{"formula": "Ti3NbCu2", "sg": "P4/mmm", "xc": "PBEsol+SOC", "calculated bandgap energy [eV]": 0.00}
{"formula": "WIr2Cu", "sg": "I4/mmm", "xc": "vdW-DF2", "calculated bandgap energy [eV]": 0.00}
{"formula": "Ti2Zn2NiCuAl2", "sg": "P-4m2", "xc": "GGA-PBEsol", "calculated bandgap energy [eV]": 0.00}
{"formula": "Li3AsSe3S", "sg": "Cm", "xc": "RS-DDH", "calculated bandgap energy [eV]": 3.01}
{"formula": "CuZnGa", "sg": "P-62m", "xc": "HSE", "calculated bandgap energy [eV]": 0.00}
{"formula": "BeZn3Se4", "sg": "P3m1", "xc": "r²SCAN", "calculated bandgap energy [eV]": 2.31}
{"formula": "AlB2N3", "sg": "P3m1", "case": "biaxially strained by +1% in the (11-20) plane", "xc": "GW (G₀W₀@r2SCAN)", "calculated bandgap energy [eV]": 4.69}
{"formula": "W2CuAl", "sg": "Pmmm", "xc": "HSE12", "calculated bandgap energy [eV]": 0.00}
{"formula": "AgFe2IO6", "sg": "R3", "xc": "HSE", "calculated bandgap energy [eV]": 3.33}
{"formula": "Nb3Pd2", "sg": "I4/mmm", "case": "biaxially strained by +3% in the (001) plane, cell otherwise fixed", "xc": "r²SCAN", "calculated bandgap energy [eV]": 0.00}
{"formula": "H", "sg": "Pa-3", "xc": "HSE06+D3", "remark": "doubtful: the pseudopotential, basis or grid may have caused an error", "calculated bandgap energy [eV]": 10.83, "lab value": "H2 (solid, P63/mmc): optical gap 10.9 eV (electronic excitation threshold at zero pressure)"}
{"formula": "Pt3O8", "sg": "R-3", "xc": "DFT-LDA", "calculated bandgap energy [eV]": 0.00}
{"formula": "In6P3AsSb2", "sg": "P3m1", "case": "-1% uniaxial strain along [1-100]", "xc": "HISS", "calculated bandgap energy [eV]": 0.32}
{"formula": "WInO4", "sg": "P2_1/c", "case": "-3.6% uniaxial deformation along [100], cell otherwise fixed", "xc": "HSE", "calculated bandgap energy [eV]": 0.00}
{"formula": "LaAuOS", "sg": "Cmme", "xc": "HSE", "calculated bandgap energy [eV]": 1.58}
{"formula": "AgAu2Cu2", "sg": "C2/m", "xc": "HSE", "calculated bandgap energy [eV]": 0.00}